First-principles data

Q: What does BEEF-vdW on rev-vdW-DF2 geometries give for an ordered monolayer of the alcohol C10H5F17O (R-OH → RO* + H*, R = 1H,1H,2H,2H-perfluorodecyl, H* on a surface anion) on pristine m-ZrO₂(001) (surface density 1.86 molecules per nm², 1 in each cell) (remark: this kind of calculation missed its lab check; such changes were mostly too negative; the surface may rebuild to a lower form; the reference surface relaxed to a lower form)?
A: The change in work function on coating (the step in the vacuum level, with no band bending) is -0.71 eV.